- orthorhombic Mn4Ni5Si3 (Amm2, No. 38): r2SCAN meta-GGA formation energy -0.45 eV per atom